With LAK on r2SCAN geometries, we obtain for an In atom (bonded to 5 O and 1 H; to 6 O without the defect; 2.02 Å from the defect) at an O vacancy holding one H (charge +1; as H on metal; the missing O was bonded to 2 In and 1 Ga; nearest metals Ga at 1.9 Å, In at 2.0 Å, In at 2.4 Å, Ga at 3.3 Å and Zn at 3.4 Å) in a-InGaZnO4 (cooling rate 3 K/ps) (remark: such values missed their lab check, which had only other elements; a learned potential made the glass) a C_Q (e²qQ/h) of ¹¹⁵In of -153 MHz.